First-principles data

* hexagonal YHCl2 (P63/mmc, #194): r2SCAN+rVV10 me* (DOS) 6.7 m_0, electron effective density of states (Nc) at room temperature 4.3e+20 cm⁻³, ΔE to next CB 0.00 eV, hole mass 1.7 m_0, hole density-of-states effective mass 2.0 m_0, 300 K effective density of valence-band states NV 6.9e+19 cm⁻³
* triclinic C28H38Br2Cu2N2P2PtS2 (P-1, #2): r2SCAN+rVV10 me* (DOS) 3.4 m_0, electron effective density of states (Nc) at room temperature 1.6e+20 cm⁻³, ΔE to next CB 0.43 eV, hole mass 3.7 m_0, hole density-of-states effective mass 5.3 m_0, 300 K effective density of valence-band states NV 3e+20 cm⁻³
* rhombohedral TlLi3Cl6 (R3, #146): r²SCAN me* (DOS) 1.2 m_0, electron effective density of states (Nc) at room temperature 3.5e+19 cm⁻³, ΔE to next CB 4.52 eV, hole mass 3.5 m_0, hole density-of-states effective mass 8.8 m_0, 300 K effective density of valence-band states NV 6.6e+20 cm⁻³
* TlSbBr4 (C2/c): r2SCAN+rVV10 me* (DOS) 1.6 m_0, electron effective density of states (Nc) at room temperature 5.1e+19 cm⁻³, ΔE to next CB 0.41 eV, hole mass 1.4 m_0, hole density-of-states effective mass 3.5 m_0, 300 K effective density of valence-band states NV 1.6e+20 cm⁻³